At the DFT-r2SCAN level, MoSi2 (space group I4/mmm) (C11b structure, under a constant hydrostatic pressure of 8 GPa, in tension along [100], other stresses relaxed, stress and strain counted from the hydrostatic state) (remark: past the first instability in r2SCAN) shows a minimum phonon frequency over q-points commensurate with a small supercell at a tensile strain of 15% (excluding acoustic modes at Γ, imaginary given as negative) of -1.18 THz.
At the DFT-r2SCAN level, a Zn atom (bonded to 4 O; 4.00 Å from the defect) at interstitial H (charge -1; as a hydroxyl; nearest metals Zn at 2.5 Å, Zn at 2.5 Å, Zn at 3.2 Å, Ga at 3.6 Å and In at 3.6 Å) in underdense amorphous InGaZnO4 of density 4.75 g/cm³ (remark: such values missed their lab check; a learned potential made the glass; metals trap two of the electrons, and in HSE06 such forms are almost never as stable as charge +1) shows a zinc-67 quadrupolar coupling C_Q of 25.5 MHz and an asymmetry parameter of the nuclear quadrupole interaction of 0.45.
At the PBE0-D3(BJ)//ωB97X-D3(BJ) level, the gas-phase dissociative ionization e⁻ + AlMeEt → AlEt⁺ + CH3 + 2 e⁻ (remark: not checked against measurements) shows a thermodynamic threshold energy at 0 K of 9.35 eV.
At the transition-state theory on r²SCAN+rVV10 level, one NH3 molecule in SiO2 (amorphous) (at one cell's bottleneck, in a ring of 10 Si and 10 O atoms, centred 2.48 Å from the nearest atom of the undisturbed glass, closest contact H to O 2.11 Å) (remark: not checked against measurements; a learned potential made the glass; a lower path may be missing; uncertain by an order of magnitude or more; a real film may be far more permeable) shows a log10 of that cell's dilute-gas permeability in mol/(m s Pa) at 200 °C of -16.8, a log10 of that cell's dilute-gas permeability in mol/(m s Pa) at 400 °C of -16.3 and a log10 of that cell's dilute-gas permeability in mol/(m s Pa) at 900 °C of -15.7.